Computed values

At the HSE06 with spin–orbit coupling level, electrons in In2Te3 in Imm2 shows a Seebeck coefficient α for a doping density of 1e+18/cm³ at room temperature of -225 uV/K, a Seebeck coefficient α for a doping density of 1e+19/cm³ at room temperature of -82 uV/K and a Seebeck coefficient α for a doping density of 1e+20/cm³ at room temperature of -88 uV/K. According to r2SCAN+U, CaMn2F10 in No. 5 (remark: has imaginary modes) has a minimum phonon frequency (negative if imaginary) of -52 cm⁻¹, a max. phonon frequency of 774 cm⁻¹ and a frequency of the highest longitudinal optical (LO) mode at the Γ point of 774 cm⁻¹. According to HSE06 with spin–orbit coupling, n-type carriers in ScInO3 in No. 62 has a Seebeck coefficient α for a doping density of 1e+18/cm³ at 600 K of -471 uV/K, a Seebeck coefficient α for a doping density of 1e+19/cm³ at 600 K of -276 uV/K and a Seebeck coefficient α for a doping density of 1e+20/cm³ at 600 K of -108 uV/K. According to r2SCAN, V2O5 in No. 12 has a ΔE_f of -2.46 eV per atom. When V2O5 (orthorhombic, Pmmn) is measured, the formation enthalpy is -2.296 eV/atom (298 K). According to r2SCAN, LaY3Sc4O12 in Pm has a √⟨u_a²⟩ of La at 298 K of 0.071 Å, a u_rms(La) along b at 298 K of 0.070 Å, an rms displacement of La along c at 298 K of 0.068 Å, a √⟨u_a²⟩ of Y at 298 K of 0.072 Å, a u_rms(Y) along b at 298 K of 0.084 Å and an rms displacement of Y along c at 298 K of 0.065 Å. According to r2SCAN and r2SCAN+rVV10, CdZnSe2 in P-4m2 has an ε_inf of 6.50, an ionic contribution to the dielectric constant of 3.24, a n of 2.55, a double refraction of 0.012, an optical reflectivity at photon energies below E_g of 0.191 and an electronic polarizability volume of 15.6 Å³ per formula unit. At the r2SCAN+U level, V3OF5 in No. 12 shows a 1D u_rms(V) at 298 K of 0.076 Å, a 1D u_rms(O) at 298 K of 0.087 Å and a 1D u_rms(F) at 298 K of 0.104 Å. At the r2SCAN and r2SCAN+rVV10 level, Th3Bi4 in I-43d shows an ω_LO,max of 131 cm⁻¹.